Calculated properties

| compound | space group | system | method | E$_m$(V_La) along the lowest-barrier path [eV] |
|---|---|---|---|---|
| La2Ti3O9 | P-3c1 | ion: La, by: vacancy, directions: 1 | r²SCAN (on a learned potential's structures, which DFT didn't relax again where its forces were small, with any size correction from that potential's own relaxations) | 4.68 |